First-principles data

OsAl (Pm-3m), Ag migration by the vacancy mechanism, on Al's site, paired with a vacancy of Al, rich limits set by the pure elements or spontaneous vacancies, ignoring other compounds by r2SCAN (remark: this method missed its lab check; an upper bound; diffusion in real samples may be far faster) -> activation energy of diffusion with equilibrium vacancies, Os-rich 4.84 eV, activation energy of diffusion with equilibrium vacancies, Al-rich 5.73 eV
Ni$_2$Al$_3$ (P$\bar{3}$m1), vacancy-mediated migration of gallium, on Ni's site, paired with a vacancy of Ni, rich limits set by the pure elements or spontaneous vacancies, ignoring other compounds by RPBE on r2SCAN geometries (remark: the same calculation in r2SCAN missed its lab check; the whole cell distorts, so it may depend on the cell's size; an upper bound; diffusion in real samples may be far faster) -> activation energy of diffusion with equilibrium vacancies, Ni-rich 4.29 eV, activation energy of diffusion with equilibrium vacancies, Al-rich 2.81 eV
Nb$_4$N$_3$ (I4/mmm), vacancy-mediated migration of iron, on Nb's site, paired with a vacancy of Nb, rich limits set by the pure elements or spontaneous vacancies, ignoring other compounds by RPBE on r2SCAN geometries (remark: the same calculation in r2SCAN missed its lab check; diffusion in real samples may be far faster) -> activation energy of diffusion with equilibrium vacancies, Nb-rich 4.39 eV, activation energy of diffusion with equilibrium vacancies, N-rich 3.02 eV
tungsten carbide (P$\bar{6}$m2), vacancy-mediated migration of rhodium, on C's site, paired with a vacancy of C, rich limits set by the pure elements or spontaneous vacancies, ignoring other compounds by PBEsol on r2SCAN geometries (remark: the same calculation in r2SCAN missed its lab check; an upper bound; diffusion in real samples may be far faster) -> activation energy of diffusion with equilibrium vacancies, W-rich 4.67 eV, activation energy of diffusion with equilibrium vacancies, C-rich 5.16 eV
rhodium aluminide (Pm$\bar{3}$m), vacancy-mediated migration of cadmium, on Al's site, paired with a vacancy of Al, rich limits set by the pure elements or spontaneous vacancies, ignoring other compounds by r2SCAN (remark: this method missed its lab check; diffusion in real samples may be far faster) -> activation energy of diffusion with equilibrium vacancies, Rh-rich 2.26 eV, activation energy of diffusion with equilibrium vacancies, Al-rich 4.05 eV
nickel disilicide (Fm$\bar{3}$m), vacancy-mediated migration of copper, on Ni's site, paired with a vacancy of Ni, rich limits set by the pure elements or spontaneous vacancies, ignoring other compounds by PBEsol on r2SCAN geometries (remark: the same calculation in r2SCAN missed its lab check; an upper bound; diffusion in real samples may be far faster) -> activation energy of diffusion with equilibrium vacancies, Ni-rich 5.48 eV, activation energy of diffusion with equilibrium vacancies, Si-rich 4.13 eV
tungsten (Pm$\bar{3}$n), vacancy-mediated migration of potassium, on W's site, paired with a vacancy of W by optB86b-vdW on r2SCAN geometries (remark: the same calculation in r2SCAN missed its lab check on differences between solutes) -> E$_a$ for diffusion, equilibrium c$_v$ 5.20 eV, Q at fixed vacancy concentration 1.59 eV
NbSi2 (P6222), Cu migration by the vacancy mechanism, on Nb's site, paired with a vacancy of Nb, rich limits set by the pure elements or spontaneous vacancies, ignoring other compounds by optB86b-vdW on r2SCAN geometries (remark: the same calculation in r2SCAN missed its lab check; an upper bound; diffusion in real samples may be far faster) -> activation energy of diffusion with equilibrium vacancies, Nb-rich 7.82 eV, activation energy of diffusion with equilibrium vacancies, Si-rich 6.22 eV
HfC (Fm-3m), Pt migration by the vacancy mechanism, on Hf's site, paired with a vacancy of Hf, rich limits set by the pure elements or spontaneous vacancies, ignoring other compounds by RPBE on r2SCAN geometries (remark: the same calculation in r2SCAN missed its lab check; an upper bound; diffusion in real samples may be far faster) -> activation energy of diffusion with equilibrium vacancies, Hf-rich 10.99 eV, activation energy of diffusion with equilibrium vacancies, C-rich 9.87 eV
RuAl (Pm-3m), Be migration by the vacancy mechanism, on Al's site, paired with a vacancy of Al, rich limits set by the pure elements or spontaneous vacancies, ignoring other compounds by optB86b-vdW on r2SCAN geometries (remark: the same calculation in r2SCAN missed its lab check; an upper bound; the vacancy wasn't relaxed in its final electronic state; diffusion in real samples may be far faster) -> activation energy of diffusion with equilibrium vacancies, Ru-rich 5.29 eV, activation energy of diffusion with equilibrium vacancies, Al-rich 6.54 eV
Ti$_2$AlC (P6$_3$/mmc), vacancy-mediated migration of potassium, on Al's site, paired with a vacancy of Al by PBEsol on r2SCAN geometries (remark: the same calculation in r2SCAN missed its lab check; a structure wasn't relaxed in its final electronic state; diffusion in real samples may be far faster) -> diffusion activation energy at the equilibrium vacancy concentration, bulk Al reference 3.52 eV
TiTaN$_2$ (I4$_1$/amd), diffusion of the Rh$_\text{N}$-V$_\text{N}$ complex, an ordered alloy by optB86b-vdW on r2SCAN geometries (remark: the same calculation in r2SCAN missed its lab check; diffusion in real samples may be far faster) -> Q with thermal equilibrium vacancies (relative to N$_2$) 4.59 eV
tantalum nitride (P$\bar{6}$2m), vacancy-mediated migration of magnesium, on Ta's site, paired with a vacancy of Ta, rich limits set by the pure elements or spontaneous vacancies, ignoring other compounds by RPBE on r2SCAN geometries (remark: the same calculation in r2SCAN missed its lab check; may not be converged with the cell's size; diffusion in real samples may be far faster) -> activation energy of diffusion with equilibrium vacancies, Ta-rich 6.31 eV, activation energy of diffusion with equilibrium vacancies, N-rich 4.34 eV
titanium diboride (P6/mmm), vacancy-mediated migration of rhodium, on Ti's site, paired with a vacancy of Ti, rich limits set by the pure elements or spontaneous vacancies, ignoring other compounds by optB86b-vdW on r2SCAN geometries (remark: the same calculation in r2SCAN missed its lab check; may not be converged with the cell's size; diffusion in real samples may be far faster) -> activation energy of diffusion with equilibrium vacancies, Ti-rich 10.04 eV, activation energy of diffusion with equilibrium vacancies, B-rich 6.75 eV
TaSi2 (P6222), Cr migration by the vacancy mechanism, on Ta's site, paired with a vacancy of Ta, rich limits set by the pure elements or spontaneous vacancies, ignoring other compounds by PBEsol on r2SCAN geometries (remark: the same calculation in r2SCAN missed its lab check; an upper bound; a lower path may be missing; diffusion in real samples may be far faster) -> activation energy of diffusion with equilibrium vacancies, Ta-rich 9.03 eV, activation energy of diffusion with equilibrium vacancies, Si-rich 7.29 eV
diniobium nitride (P$\bar{3}$1m), vacancy-mediated migration of yttrium, on Nb's site, paired with a vacancy of Nb, rich limits set by the pure elements or spontaneous vacancies, ignoring other compounds by RPBE on r2SCAN geometries (remark: the same calculation in r2SCAN missed its lab check; diffusion in real samples may be far faster) -> activation energy of diffusion with equilibrium vacancies, Nb-rich 5.77 eV, activation energy of diffusion with equilibrium vacancies, N-rich 4.55 eV
Pd2Si (P-62m), Mn migration by the vacancy mechanism, on Pd's site, paired with a vacancy of Pd, rich limits set by the pure elements or spontaneous vacancies, ignoring other compounds by PBEsol on r2SCAN geometries (remark: the same calculation in r2SCAN missed its lab check; diffusion in real samples may be far faster) -> activation energy of diffusion with equilibrium vacancies, Pd-rich 3.01 eV, activation energy of diffusion with equilibrium vacancies, Si-rich 1.86 eV
aluminum (Fm$\bar{3}$m), vacancy-mediated migration of antimony, on Al's site, paired with a vacancy of Al by RPBE on r2SCAN geometries (remark: the same calculation in r2SCAN missed its lab check on differences between solutes) -> E$_a$ for diffusion, equilibrium c$_v$ 0.85 eV, Q at fixed vacancy concentration 0.31 eV
W2C (P-31m), Zr migration by the vacancy mechanism, on W's site, paired with a vacancy of W, rich limits set by the pure elements or spontaneous vacancies, ignoring other compounds by RPBE on r2SCAN geometries (remark: the same calculation in r2SCAN missed its lab check; diffusion in real samples may be far faster) -> activation energy of diffusion with equilibrium vacancies, W-rich 4.36 eV, activation energy of diffusion with equilibrium vacancies, C-rich 4.31 eV
tantalum hemicarbide (P$\bar{3}$m1), vacancy-mediated migration of antimony, on Ta's site, paired with a vacancy of Ta, rich limits set by the pure elements or spontaneous vacancies, ignoring other compounds by r2SCAN (remark: this method missed its lab check; diffusion in real samples may be far faster) -> activation energy of diffusion with equilibrium vacancies, Ta-rich 8.49 eV, activation energy of diffusion with equilibrium vacancies, C-rich 7.39 eV
vanadium nitride (P$\bar{6}$m2), vacancy-mediated migration of yttrium, on V's site, paired with a vacancy of V, rich limits set by the pure elements or spontaneous vacancies, ignoring other compounds by optB86b-vdW on r2SCAN geometries (remark: the same calculation in r2SCAN missed its lab check; a structure wasn't relaxed in its final electronic state; diffusion in real samples may be far faster) -> activation energy of diffusion with equilibrium vacancies, V-rich 6.32 eV, activation energy of diffusion with equilibrium vacancies, N-rich 3.59 eV
Au (Fm-3m), Ni migration by the vacancy mechanism, on Au's site, paired with a vacancy of Au by RPBE on r2SCAN geometries (remark: the same calculation in r2SCAN missed its lab check on differences between solutes) -> E$_a$ for diffusion, equilibrium c$_v$ 1.02 eV, Q at fixed vacancy concentration 0.74 eV
iridium monosilicide (Pnma), vacancy-mediated migration of indium, on Si's site, paired with a vacancy of Si, axes b < a < c, rich limits set by the pure elements or spontaneous vacancies, ignoring other compounds by RPBE on r2SCAN geometries (remark: the same calculation in r2SCAN missed its lab check; an upper bound; diffusion in real samples may be far faster) -> activation energy of diffusion with equilibrium vacancies, Ir-rich 2.87 eV, activation energy of diffusion with equilibrium vacancies, Si-rich 4.19 eV
Ti$_2$CN (I4$_1$/amd), diffusion of the Ga$_\text{Ti}$-V$_\text{Ti}$ complex, an ordered alloy by PBEsol on r2SCAN geometries (remark: the same calculation in r2SCAN missed its lab check; diffusion in real samples may be far faster) -> diffusion activation energy at the equilibrium vacancy concentration, bulk Ti reference 10.17 eV